MgZnS2 (Pmn21), (110) surface, 10.1 Å film by v2-sregTM => electron affinity 3.3 eV
thorium disulfide(311) slab (Fm-3m), film 11.9 angstroms in thickness by DFT-HSE06 => electron affinity 3.0 eV
Pt2SSe3, neutral Pt-on-Se antisite (site 1 of 2) in a sheet, 24-atom cell by DFT-r2SCAN (remark: doubtful) => electron affinity 4.5 eV
PbCd₂Se₃(010) slab (C2/c), film 18.5 angstroms in thickness by TM => electron affinity 4.0 eV
ordered In₀.₂₅Al₀.₇₅P₀.₂₅As₀.₇₅(11-20) slab (P3m1), film 6.1 angstroms in thickness by DFT-r2SCAN => electron affinity 4.3 eV
rocksalt potassium bromide(001) slab (Fm-3m), film 16.4 angstroms in thickness by DFT-r2SCAN => electron affinity 1.2 eV [measured: KBr (Fm-3m): electron affinity = 0.5 eV (single crystal, from Ag vacuum threshold minus Ag contact barrier, internal photoemission threshold)]
Sr2AuBi, (110) film, about 8 Å thick, with As for the outermost Bi by DFT-PBEsol => electron affinity 2.8 eV
thallium astatide(001) slab (Fm-3m), film 14.0 angstroms in thickness by PBEsol+SOC => electron affinity 3.6 eV
RaAg₂SiSe₄(100) slab (I222), film 10.3 angstroms in thickness by DFT-HSE06 (remark: doubtful: the cells may differ in a second way, such as a distortion that only some of them made, so their differences needn't come from the stated change) => electron affinity 3.7 eV
InPS₂Se₂(100) slab (C2), film 11.8 angstroms in thickness by DFT-HSE06 => electron affinity 4.1 eV
lanthanum vanadate(001) slab (I4₁/a), film 8.9 angstroms in thickness by DFT-PBEsol => electron affinity 3.9 eV
K2HgTe2 (C2/m), (010) surface, 7.0 Å film by HISS => electron affinity 2.6 eV
Ga3NP2 (I-4m2), (100) surface, 3.6 Å film by SCAN => electron affinity 4.0 eV
Cu₂GeO₃(010) slab (Cc), film 10.6 angstroms in thickness by DFT-r2SCAN => electron affinity 5.6 eV
K₃Cl₂I(11-20) slab (P-3m1), film 11.4 angstroms in thickness by DFT (LDA) => electron affinity 2.1 eV
CuGePS(11-20) slab (R3m), film 7.5 angstroms in thickness by SOGGA => electron affinity 4.6 eV
Ti2GeO6 (P42/mnm), (001) surface, 17.6 Å film by DFT-r2SCAN => electron affinity 4.4 eV
ScTaS4 (P2/m), sheet, 1 layer by r2SCAN+D3(BJ) => electron affinity 6.0 eV
Rb₂ZnAsH(100) slab (P2₁/m), film 13.4 angstroms in thickness by BEEF-vdW => electron affinity 1.7 eV
CsAlH₂(100) slab (Cmcm), film 8.9 angstroms in thickness by DFT-PBEsol => electron affinity 2.3 eV
Ba₄SbBiO(100) slab (I4mm), film 5.2 angstroms in thickness by DFT-HSE06 => electron affinity 1.4 eV
ordered Mg₀.₅Zn₀.₅SiO₃(110) slab (C2/c), film 12.9 angstroms in thickness by r2SCAN-L => electron affinity 3.3 eV
Cs2SnCl4Br2 (I4/mmm), (100) surface, 3.8 Å film by DFT-PBEsol => electron affinity 4.1 eV
ZrPt₂S₆ (C2/m), isolated sheet, 2L by rVV10 (remark: doubtful: the cells may differ in a second way, such as a distortion that only some of them made, so their differences needn't come from the stated change) => electron affinity 5.2 eV